Calculated properties

interstitial C at the Σ17 (1 -5 5)/(-7 -1 1) asymmetric grain boundary (61.9°) in fluorite CoSi2, MLIP stability rank 2/107 (rank 1 most stable), solute coverage 0.99 atoms/nm²; RPBE (remark: not checked against measurements; may depend on the cell's size); energy change on segregation from the most stable site in bulk CoSi2 (negative for binding) -0.74 eV